Ta4Ir5 (I4/mmm)
functional: r2SCAN
remark: doubtful: the cell's symmetry or starting geometry may have kept it from a lower structure
density of states within about 0.4 eV of the Fermi level: 0.613 states/eV per atom

rhombohedral PtNi₆ (R3̄m)
functional: PET-OMat-S (machine-learned potential)
elastic constant C44: 80.37 GPa
Poisson's ratio (Hill average): 0.305
longitudinal speed of sound in a polycrystal: 5.487 km/s
transverse speed of sound in a polycrystal: 2.907 km/s
elastic Debye temperature: 425.8 K

tetragonal TiCuAl₆ (P4/mmm), titanium-site tungsten (W_{Ti}), 1 out of 4
functional: SCAN
density of states within about 0.4 eV of the Fermi level: 0.500 states/eV per atom

chalcopyrite BeCN₂ (I4̄2d)
functional: PBEsol
mean electron effective mass: 0.39 m_e

tetragonal MgZn₂Te₃ (I4̄m2), (100) surface plane, t_film = 6.5 Å
functional: HISS
electron affinity: 3.33 eV

hexagonal Ga₂S₃, gallium-site cadmium (Cd_{Ga}) (site 2 of 2), 1 out of 12
functional: r2SCAN+D3(BJ)
substitution energy: 1.29 eV

rhombohedral AgInSe₂ (R3̄m)
functional: r2SCAN
density of states within about 0.4 eV of the Fermi level: 0.298 states/eV per atom

monoclinic Cd₃SeTe₂ (Cc)
functional: HISS
computed band gap: 1.75 eV

Hf₂Pt₂S₃Se₅, sulfur-site tellurium (Te_{S}) (site 1 of 3) in a sheet, 1 out of 9
functional: HSE06
computed widest gap near the Fermi level: 1.359 eV
computed gap between filled and empty levels: 1.359 eV

orthorhombic Rb₂CuTaSe₄ (Fddd)
functional: HISS
computed band gap: 3.26 eV

rhombohedral Ca₃LaAl₈ (R3m), neutral missing aluminum atom (V_{Al}) (site 2 of 4), relative to the pure elements, supercell of 48 atoms
functional: vdW-DF-cx
remark: doubtful: it includes the strain energy of another functional's geometry
formation energy: 1.56 eV

In5GaP3As3 (Cm), neutral As vacancy (site 2 of 3), 36-atom cell
functional: r2SCAN
mean outward shift of the defect site's first shell of neighbours: -0.221 Å
largest shift of a host atom: 0.618 Å